Simulation summary

ordered Sr3As0.5P0.5Sb (space group Pmm2) was studied in GGA-PBEsol, where its volume equals 33.9 Å3/atom. Within MACE-MPA-0 (machine-learned potential), the neutral oxygen vacancy in Ti5Ge3O (space group P63/mcm) (36-atom simulation cell, with respect to the elemental phases) is found to have a formation enthalpy of 4.67 eV. Within HSE06, Ca2Rh2In7Sn (space group Pmm2) (middle pair) (remark: doubtful: it includes the strain energy of another functional's geometry) is found to have an energy change ΔE on forming the pair from isolated defects of 0.173 eV. Within WC, the Ge2Te3 (11-20) surface (space group R-3m) (film thickness 10.1 Å) is found to have a DOS within ~0.2 eV of EF of 0.439 states/eV per atom. Within r2SCAN+SOC, substitutional antimony on the ruthenium site in WC-type RuB (1 out of 18) is found to have a DOS within ~0.4 eV of EF of 0.273 states/eV per atom. Substitutional lithium on the copper site in intermetallic CuAl7 (space group P4/mmm) (1 out of 4) was studied in SOGGA11 (remark: doubtful), where its DOS within ~0.4 eV of EF equals 0.346 states/eV per atom. Within r²SCAN, the trigonal InNa3Cl6 (0001) surface (space group P-31c) (film thickness 18.5 Å) is found to have an ionization energy of 8.67 eV. the ordered CaCuP0.5As0.5 (11-20) surface (space group P-6m2) (film thickness 8.1 Å) was studied in N12-SX (remark: doubtful: it includes the strain energy of another functional's geometry), where its surface formation energy equals 1.10 J/m^2. Hg substituting for Zn in Ag2ZnGeS4 (space group Pmn21) (1 in 4) was studied in r²SCAN, where its substitutional energy equals 1.46 eV. Within r²SCAN, substitutional iridium on the platinum site (next to 6 Pt and 6 Rh) in intermetallic Rh5Pt7 (space group C2/m) (1 out of 21) is found to have a substitutional energy of 0.09 eV. Te substituting for Ge in cubic antiperovskite Ca3GeO (space group Pm-3m) (1 in 8) was studied in r2SCAN+rVV10 (remark: doubtful: the k-mesh, or the interpolation on it, may be too coarse), where its substitutional energy equals -0.40 eV. the corundum-type In2O3 (11-20) surface (space group R-3c) (film thickness 5.5 Å) was studied in PBEsol+D3 (remark: doubtful: it includes the strain energy of another functional's geometry), where its surface formation energy equals 1.60 J/m^2. The neutral gallium vacancy (site 2 of 5) in AlGa5P2As4 (space group P3m1) (36-atom simulation cell, with respect to the elemental phases) was studied in r²SCAN (remark: doubtful), where its formation enthalpy equals 4.55 eV. Within r²SCAN, MgCuSb (space group Pnma) is found to have a lattice parameter along the a axis of 7.325 Å, a cell parameter along the b axis of 4.271 Å and a cell length c of 7.490 Å. Within r²SCAN, the (11-20) surface of LaPdGaAl (space group R3m) (4.2 Å film) is found to have a DOS within ~0.2 eV of EF of 1.156 states/eV per atom. A neutral Bi vacancy in CaLa2CBi (space group P4/mmm) (30-atom cell) was studied in HSE06, where its DOS within ~0.4 eV of EF equals 0.487 states/eV per atom. Within GGA-PBEsol, the (100) surface of Ca2Ir2Ni (space group Immm) (10.8 Å film) is found to have a surface formation energy of 1.52 J/m^2. Within r²SCAN, a neutral O vacancy in SrMnAsO6 (space group P312) (27-atom cell) is found to have an average displacement of first-nearest-neighbor atoms away from the defect site of 0.290 Å and a maximum host-atom displacement of 0.412 Å. the LuNaPo2 (11-20) surface (space group R-3m) (film thickness 6.6 Å) was studied in PBEsol+D3 (remark: doubtful: it includes the strain energy of another functional's geometry), where its surface formation energy equals 0.83 J/m^2. Substitutional scandium on the magnesium site (12-fold site) in MgB7 (magnesium boride) (space group Imma) (1 out of 4) was studied in LDA (remark: doubtful: it includes the strain energy of another functional's geometry), where its substitutional energy equals -0.84 eV. Within MACE-MPA-0 (machine-learned potential), VWCo2Ge2 (vanadium tungsten cobalt germanide) (space group Pmn21) is found to have a volume of 13.1 Å3/atom. Within GGA-PBEsol, a (110) film of LaPt (about 13 Å thick) is found to have a lattice parameter along the a axis of 4.188 Å, a cell parameter along the b axis of 5.923 Å, a mean NN distance of 2.876 Å and a thickness t measured between outermost atomic centres of 10.51 Å. Within PET-OMat-S (machine-learned potential), the (10-11) surface of Ti6Ni7 (space group R-3m) (8.1 Å film) is found to have a surface formation energy of 2.25 J/m^2. A neutral phosphorus-on-arsenic antisite in Mg2CaPAs (space group P3m1) (45-atom simulation cell, with respect to the elemental phases) was studied in r²SCAN, where its formation enthalpy equals -0.01 eV.